Calculated properties

α-cristobalite SiO2(101) surface with 4.9 single silanol groups per nm², band of the Si-O stretch of OH bonded to Si (mixed with the motion of the slab's own bonds; the higher in wavenumber of 2 such; 2 modes per cell) at the reacting site after the step Ru(chd)(CO)3 → Ru(chd)(CO)2* + CO (chd = 1,3-cyclohexadiene), simulation cell of 1.6 nm² by r²SCAN+rVV10 (remark: the product may have lower forms) -> average bond length for the stretching mode 1.620 Å, Cartesian harmonic force constant k coupling the two atoms along their bond 28.2 eV/Å², contribution of the assigned motion to the band 68 %